A neutral vacant N site in orthorhombic Hf26Nb2Mo4C19N13 (space group Pmmm, orthorhombic) (N-rich limit) was studied in r²SCAN, where its formation energy equals 1.18 eV.
Within r²SCAN, a neutral Zn vacancy in wurtzite-stannite Cu2ZnGeS4 (space group Pmn21) (Zn-rich) is found to have a formation energy of 2.03 eV.
A neutral vacant O site in hexagonal SrBe4SnO7 (space group P6_3mc, hexagonal) (O-rich limit) was studied in r²SCAN+rVV10, where its formation energy equals 5.86 eV.
Within r²SCAN+U, a neutral Mn vacancy in Mg7MnO8 (space group Fm-3m) (Mn-rich) is found to have a formation energy of 2.97 eV.